1. K1 Mo1 O7 P2 (space group P2_1/c): r²SCAN+U elastic modulus c44 21.0 GPa, elastic modulus c55 20.7 GPa, elastic modulus c66 72.9 GPa, elastic modulus c15 2.8 GPa, elastic modulus c25 4.2 GPa, elastic modulus c35 -2.9 GPa
2. B4 Cr1 Ti3 (space group Pmmm): DFT-r2SCAN elastic modulus c11 564 GPa, elastic modulus c12 95.1 GPa, elastic modulus c13 58.6 GPa, elastic modulus c22 404 GPa, elastic modulus c23 90.5 GPa, elastic modulus c33 496 GPa
3. Cs2 Cu3 F12 Hf1 (space group R-3m): DFT-r2SCAN elastic modulus c11 80.5 GPa, elastic modulus c12 30.6 GPa, elastic modulus c13 21.2 GPa, elastic modulus c33 55.8 GPa, elastic modulus c44 14.3 GPa, elastic modulus c14 -1.3 GPa
4. Na2BSO4F3 (space group P-1): DFT-r2SCAN elastic modulus c44 13.9 GPa, elastic modulus c55 18.9 GPa, elastic modulus c66 14.2 GPa, elastic modulus c14 -0.8 GPa, elastic modulus c15 2.0 GPa, elastic modulus c16 -3.6 GPa
5. C3 Ti2 V1 (space group Immm): DFT-r2SCAN elastic modulus c11 555 GPa, elastic modulus c12 135 GPa, elastic modulus c13 155 GPa, elastic modulus c22 585 GPa, elastic modulus c23 133 GPa, elastic modulus c33 558 GPa
6. Ca1 Mg2 Se3 (space group Immm): DFT-r2SCAN elastic modulus c44 35.0 GPa, elastic modulus c55 38.6 GPa, elastic modulus c66 37.8 GPa
7. Ag1 In3 Mg12 (space group P4/mmm): DFT-r2SCAN elastic modulus c11 71.8 GPa, elastic modulus c12 32.0 GPa, elastic modulus c13 35.2 GPa, elastic modulus c33 67.5 GPa, elastic modulus c44 27.4 GPa, elastic modulus c66 27.4 GPa
8. Ta4Nb3Pd (space group P4/mmm): DFT-r2SCAN elastic modulus c11 274 GPa, elastic modulus c12 168 GPa, elastic modulus c13 153 GPa, elastic modulus c33 276 GPa, elastic modulus c44 48.4 GPa, elastic modulus c66 56.0 GPa
9. SnHPO3 (tin(II) phosphite) (space group Cc): r²SCAN+rVV10 elastic modulus c11 81.1 GPa, elastic modulus c12 13.5 GPa, elastic modulus c13 14.7 GPa, elastic modulus c22 38.7 GPa, elastic modulus c23 8.8 GPa, elastic modulus c33 43.0 GPa
10. Ag1 P1 Ru1 Sr1 (space group P4/nmm): DFT-r2SCAN elastic modulus c11 148 GPa, elastic modulus c12 65.6 GPa, elastic modulus c13 36.8 GPa, elastic modulus c33 72.9 GPa, elastic modulus c44 10.5 GPa, elastic modulus c66 83.3 GPa
11. Mo1 N2 Na4 O2 (space group P-1): DFT-r2SCAN elastic modulus c24 9.9 GPa, elastic modulus c25 -0.2 GPa, elastic modulus c26 3.8 GPa, elastic modulus c34 0.6 GPa, elastic modulus c35 -13.3 GPa, elastic modulus c36 4.5 GPa
12. Ag1 Au4 Pd1 (space group C2/m): DFT-r2SCAN (remark: elastically unstable) elastic modulus c11 222 GPa, elastic modulus c12 107 GPa, elastic modulus c13 119 GPa, elastic modulus c22 224 GPa, elastic modulus c23 96.6 GPa, elastic modulus c33 227 GPa
13. Cd1 Mg2 O4 Zn1 (space group I-42m): DFT-r2SCAN elastic modulus c11 153 GPa, elastic modulus c12 114 GPa, elastic modulus c13 114 GPa, elastic modulus c33 141 GPa, elastic modulus c44 62.9 GPa, elastic modulus c66 61.4 GPa
14. C24H22K2O12P4 (space group P-1): r²SCAN+rVV10 elastic modulus c24 -0.3 GPa, elastic modulus c25 -7.6 GPa, elastic modulus c26 -3.8 GPa, elastic modulus c34 -4.7 GPa, elastic modulus c35 -16.1 GPa, elastic modulus c36 3.4 GPa
15. Au2 Ba1 Sr2 (space group P2_1/m): DFT-r2SCAN elastic modulus c44 13.9 GPa, elastic modulus c55 10.7 GPa, elastic modulus c66 18.7 GPa, elastic modulus c15 -2.6 GPa, elastic modulus c25 1.7 GPa, elastic modulus c35 -4.6 GPa
16. Be1 F4 H4 Li1 N1 (space group Pna2_1): DFT-r2SCAN elastic modulus c11 54.4 GPa, elastic modulus c12 23.4 GPa, elastic modulus c13 32.0 GPa, elastic modulus c22 49.6 GPa, elastic modulus c23 29.1 GPa, elastic modulus c33 55.7 GPa